First-principles data

Compound  Space group  System  Method  Result
PaTa8V7O40  Cm  -  r2SCANh  calculated band gap 3.54 eV
Ag15GaAl16Te8S24  P1  -  r2SCANh  magnetization M 0.00 Bohr magnetons per atom
Co4P3S  Pm  -  r2SCAN+rVV10  mass per unit volume 6.48 g/cm³; ΔE vs. competing phases 124 meV per atom; cohesive energy 4.63 eV atom⁻¹; electronic density of states at the Fermi level N(EF) 0.31 per eV per atom
ZnAl16Sn7O32  Pm  -  r2SCANh  calculated band gap 4.47 eV
(02-21) Na4Li3Ag2Mg3Te8 surface  P3m1  -  r2SCAN meta-GGA  E_surf 0.28 J/m2
TiSi15C16  P3m1  -  r2SCANh  volume 10.4 Å³/atom
PtS2  R-3m  -  HSE06+D3  magnetization M 0.00 Bohr magnetons per atom
(10-1) Nb2Mo4C5 surface  C2/m  -  r2SCAN meta-GGA  vacuum work function 3.95 eV
Mg5O4F2  P-3m1  substitutional Br impurity at the O site  the study of a defect in HSE06 (with r2SCAN+rVV10's lattice and size correction)  HSE06 bromine donor ionization energy 1.25 eV; EA − E_VBM of the defect (HSE06) 6.07 eV; HSE06 energy separation between the deepest defect level and the nearest band edge 1.25 eV
In4TiSe2S6  R3m  interstitial Ag  r2SCAN+rVV10  effective volume of one added silver atom 12.6 Å^3; change in total magnetic moment of the cell on adding one Ag atom 0.95 μ_B
Ni2Pd5O12  P2/m  -  r2SCAN+U  magnetization M 0.00 Bohr magnetons per atom
Mg(CN)2  P-43m  -  GW (G₀W₀@r2SCAN)  calculated band gap 11.18 eV
KMg2HTe2  P4/mmm  -  G0W0 with spin-orbit coupling  calculated band gap 3.34 eV
(0001) Hf2CSb2 surface  P-3m1  -  the study of adsorption in HSE06+D4 (starting from r2SCAN's structures)  E_ads(H) from HSE06+D4 0.62 eV
Ti2WC3  P-3m1  -  r2SCAN meta-GGA  magnetization M 0.00 Bohr magnetons per atom
K2Zn3O4  C2/c  (110) surface  r2SCAN meta-GGA  E_vac − E_VBM 3.09 eV
BeHgSi2As4  I-4  interstitial H  r2SCAN+rVV10, against HSE06's band edges  donor energy level below the bottom of the conduction band 0.95 eV; acceptor ionisation energy (EA − EV) 0.73 eV; ionisation energy of the defect's deepest level with respect to the closer band edge 0.73 eV; E_f(H_i⁺, EF = E_VBM) 1.11 eV
Chevrel-phase CuMo3S4  P-1  -  r2SCAN meta-GGA  incompressibility 92 GPa
YCdTiO4F  Pnma  -  HSE06 hybrid DFT  formation energy from the elements -2.96 eV atom⁻¹
(211) Ta6FeIr surface  Pm-3  -  r2SCAN meta-GGA  E_surf 2.98 J/m2
ordered NiGe0.5Si1.5  P4/nmm  -  r2SCAN meta-GGA  shear elastic modulus 50 GPa; Young's modulus 136 GPa
BiZnReO7  P-3  -  r2SCAN+rVV10  formation energy from the elements -1.40 eV atom⁻¹
CaGe(BO3)2  R-3  -  HSE06 hybrid DFT  calculated Eg^dir 6.94 eV
Cs2BeAlTiO4(AsO4)  Pc  -  r2SCAN meta-GGA  mass per unit volume 3.91 g/cm³; ΔE vs. competing phases 24 meV per atom; cohesive energy 5.35 eV atom⁻¹
Y3ZrTiSn3  P-6c2  -  r2SCAN meta-GGA  formation energy from the elements -0.72 eV atom⁻¹
BaPbAl4O2(BO3)4  P-1  -  HSE06 hybrid DFT  calculated band gap 5.84 eV
CsLa4AlTiTa4O20  P-1  -  r2SCAN meta-GGA  shear elastic modulus 34 GPa; Young's modulus 83 GPa
CaScGaO4  Pnma  -  r2SCAN meta-GGA  mass per unit volume 4.70 g/cm³; ΔE vs. competing phases 28 meV per atom; cohesive energy 5.95 eV atom⁻¹
KClF  I4/mmm  -  r2SCAN meta-GGA  shear elastic modulus 9 GPa; Young's modulus 24 GPa
Ta4B4Sb  Immm  -  r2SCAN meta-GGA  mass per unit volume 11.88 g/cm³; cohesive energy 7.25 eV atom⁻¹; electronic density of states at the Fermi level N(EF) 0.23 per eV per atom
SrBi12Sc10ZrO36  P1  -  r2SCAN meta-GGA  shear elastic modulus 57 GPa; Young's modulus 141 GPa
(10-1) Sc8ThGe2S8 surface  C2  -  r2SCAN meta-GGA  vacuum work function 3.28 eV